DFT results

diamond cubic Si (space group Fd-3m), Au on Si's site next to Te on Si's site, net spin 1 μB at charge 0 and 0 μB at charge -1 by HISS -> configuration-coordinate difference ΔQ between the q = 0 and q = -1 equilibrium geometries 2.29 amu^½ Å, largest shift in atomic position between the relaxed 0 and -1 charge states 0.11 angstrom
amorphous InGaZnO4 with a low mass density of 5.24 g cm⁻³, O atom (bonded to 1 In, 2 Ga and 1 Zn; to 1 In and 2 Ga without the defect; 2.95 Å from the defect) at an O vacancy holding one H (charge -1; as H on metal; the missing O was bonded to 2 In and 1 Zn; nearest metals In at 1.6 Å, In at 1.8 Å, Zn at 2.2 Å, Zn at 2.6 Å and In at 3.4 Å) by r²SCAN (remark: such values missed their lab check; a learned potential made the glass; metals trap two of the electrons, and in HSE06 such forms are almost never as stable as charge +1) -> ¹⁷O C_Q -3.34 MHz, EFG tensor asymmetry 0.58
SiI4 adsorbed on Ni-terminated δ-Ni2Si(100) (axes b < a < c) by rev-vdW-DF2 (remark: this method missed its lab check; some starts fell apart, so it may be short-lived) -> E_ad (negative = bound) -2.00 eV, formation energy taking HI(g), SiH4(g) and H2(g) as reference states -4.66 eV
Li2AgAl (space group F-43m) by r²SCAN (remark: not checked against measurements) -> ρλ at constant λ 8.88 ×10⁻¹⁶ Ω m²
cubic BAs (space group F-43m), Zn on B's site, charge -1, no free-carrier scattering, 1e20 defects/cm³ by PBEsol (partly with r²SCAN force constants) + T-matrix and Boltzmann transport (remark: the same calculation in r2SCAN missed its lab check on dopants that give free carriers) -> thermal conductivity (lattice part, 200 K) 212 W/mK, thermal conductivity (lattice part, 400 K) 132 W/mK, thermal conductivity (lattice part, 600 K) 102 W/mK
electron-impact dissociative attachment of P(O)H2 gas forming PH2 and O⁻ by CCSD(T)//ωB97X-D3(BJ) (remark: not checked against measurements) -> thermochemical reaction threshold ΔE(0 K) 3.17 eV
gas-phase dissociative electron attachment e⁻ + SnCl(NMe2) → Sn(NMe2)⁻ + Cl by B2GP-PLYP-D3(BJ)//ωB97X-D3(BJ) (remark: not checked against measurements) -> thermochemical reaction threshold ΔE(0 K) 3.53 eV
β-silicon nitride (space group No. 176), V_{Si}–O_{i}, charge +3, spin 1/2, about C1 symmetry, nucleus: Si with 4 N at 1.71 to 1.77 Å, 2.68 Å from the atom with the most spin by r²SCAN on HSE06 geometries -> ∫(ρ↑ − ρ↓) dV over the atom's Voronoi cell 0.019 electrons
InP (F-43m) at a substitutional Cd doping level of 7.3×10²⁰ cm⁻³ (In-site dopant fraction x = 3.7%), periodic array of neutral dopants, at the undoped r2SCAN+rVV10 lattice, no spin-orbit coupling by HSE06 on r²SCAN geometries (remark: not checked against measurements) -> distance of the Fermi level below the top of the valence band when as many holes are added to the undoped host's rigid bands 0.204 eV, rigid-band density of states at the Fermi level of the undoped host at the same hole concentration 5.5e+21 per eV per cm³
w-Al0.67Sc0.33N(0001) capacitor (Pt(111) electrodes, shorted, V = 0), 8 cation planes thick, ordered alloy with zigzag chains of the rarer cation, fcc Pt strained to fit the film, abrupt single-domain model, with Mg in place of all the outermost cations at its top interface, polarized away from the top interface by TASK on r²SCAN+rVV10 geometries (remark: not checked against measurements) -> E_⊥ in the film (normal to the film plane, negative if opposing P) -0.6 MV/cm
near-interfacial H_i defect in a heterostructure of HfO2/SiO2 on Si0.75Ge0.25(001) epitaxially strained to Si, 1.0 Å into the Si0.75Ge0.25 from interface 1, the upper (001) face of Si0.75Ge0.25 against SiO2, bonded to 2 Si at charge +1, bonded to 1 Si at charge -1, Fermi level at the VBM of Si0.75Ge0.25, against H2 molecules by HSE06 (remark: one site in one model; probably a metastable form; its depth differs with its charge; not checked against measurements) -> E^f (q = -1) 1.72 eV
Ru (space group P63/mmc), adsorbed atomic O on the (0001) surface, unreconstructed, with the A step (close-packed, with a square microfacet), on the vicinal (01-19) surface with terraces 10.5 Å wide on average, between A and B steps in turn, one O per 8.1 Å of step, with O at the step, in an hcp hollow, bonded to 2 Ru of the step's edge and 1 Ru of the terrace by RPBE on rescaled PBEsol geometries (remark: not checked against measurements) -> relative energy ΔE with respect to the most favorable terrace site -0.03 eV
Sn–O bond cleavage in Sn(OH)3-OSn(OH)3 (a cluster model of SnO2) by OH⁻ in aqueous solution, 3 further explicit waters, etchant at 1 mol/L, hydrolysis by ωB97M-V/C-PCM//B3LYP-D4 (remark: this method missed its lab check; includes the metal's uptake of water; the metal may hold too few waters; forms with a further bridge, which can be much lower, were left out) -> ΔG of the reactant complex vs. separated reactants (25 °C) -150.3 kJ/mol, activation free energy ΔG‡ for breaking the Sn-O bond at 25 °C (referenced to infinitely separated reactants) -105.9 kJ/mol, product-complex free energy at 25 °C, referenced to the free reactants -107.8 kJ/mol
amorphous In-Zn oxide (In:Zn = 1:1), O atom (bonded to 1 In and 3 Zn; 3.51 Å from the defect) at interstitial H (charge -1; as a hydroxyl; nearest metals Zn at 2.4 Å, Zn at 2.4 Å, Zn at 2.5 Å, In at 2.7 Å and In at 3.0 Å) by HSE06 on r²SCAN geometries (remark: such values missed their lab check; a learned potential made the glass; it may ionize in a larger cell; metals trap two of the electrons, and in HSE06 such forms are almost never as stable as charge +1) -> ¹⁷O C_Q 3.39 MHz
Ti(OiPr)4 adsorbed on bare Co(0001), coverage 0.68 per nm², intact by r²SCAN+rVV10 -> total Bader charge summed over the adsorbate atoms, net of nuclear charge -0.19 e, change in work function on adsorption (ΔΦ) -1.87 eV, size of the Hirshfeld-partitioned spin moment on the adsorbed species 0.15 μB
Zn-Ta co-doped wurtzite GaN with 33.3% Zn and 16.7% Ta on the cation sites, stress-free, one quasi-random Ga24Zn16Ta8N48 cell by r²SCAN+rVV10 (remark: not checked against measurements) -> open-circuit LA velocity along c, v_L^D 6.20 km s⁻¹